Simulation summary

crystal	symmetry	system	functional	result
benitoite-type BaSi4O9	-	-	r2SCAN	mean high-frequency relative permittivity 2.754; zero-frequency electronic refractive index (directional average) 1.659; Δn (n_e − n_o) -0.025
Mg-Sc-Co compound MgScCo4	#216	-	r2SCAN+rVV10	volume per atom 13 Å^3/atom
Sc2TaZn6	P6/mmm	-	WC	electronic density of states near the Fermi level (within about 0.2 eV) 0.555 states/eV per atom
cesium hexachloroantimonate	#148	-	WC	electron effective mass m* 1.08 mₑ
ordered BeSe0.25Te0.75	#115	pressure: 4 GPa	HSE06	volume per atom 20 Å^3/atom
RbNaAuBi	Ama2	-	HSE06	ΔH_f -0.4 eV/atom
tin manganese telluride Sn2MnTe4	#12	-	r2SCAN	a-axis lattice constant 15.37 Å; b-axis lattice constant 4.165 Å; unit cell dimension c 7.441 Å; theoretical density 6.171 g/cm³; ⟨d_NN⟩ 2.888 Å; conventional unit-cell parameter β 114.9 degrees
Zr2Pt3Al	R-3m	-	r2SCAN+D3(BJ)	ΔH_f -1.1 eV/atom
cadmium nitride CdN6	#5	pressure: 5 GPa	r2SCAN	volume per atom 12 Å^3/atom
barium platinum phosphide BaPtP2	#10	-	MACE-MPA-0 (machine-learned potential)	ΔH_f -0.9 eV/atom
ScPt2Zn3	P6/mmm	-0.5% biaxial strain in the (0001) plane	HISS	volume per atom 16 Å^3/atom
Sc-Fe-Ga compound ScFeGa5	#123	-	PBEsol	ΔH_f -0.4 eV/atom
W-Mo-Ru-Cu compound WMoRuCu	#25	-	LDA	volume per atom 14 Å^3/atom
Ba2AuIn3	Cm	-1.5% biaxial strain in the (001) plane	r2SCAN	electronic density of states near the Fermi level (within about 0.2 eV) 0.628 states/eV per atom; E_strain 3.124 meV/atom; mean in-plane stress (negative in compression) -1.112 GPa
CaSn2	P21/m	-	r2SCAN+SOC	volume per atom 28 Å^3/atom
indium aluminum phosphide In2AlP3	#164	-	r2SCAN	ρλ along the c-axis 12.34 10⁻¹⁶ Ω m²